Simulation summary

When Ni diffusion along the Σ7 (321)[-111] symmetric tilt grain boundary in bcc W is calculated with RPBE (remark: the same calculation in r2SCAN missed its lab check), the ΔE_seg (reference: most stable solute site in bulk W, negative = segregation favored) is -1.23 eV.